First-principles data

thortveitite-type indium disilicate
functional: r2SCAN+rVV10
formation energy per atom: -2.56 eV per atom

Ba4BeO3Te2 (space group P63/mmc)
functional: DFT-HSE06
theoretical E_gap: 3.18 eV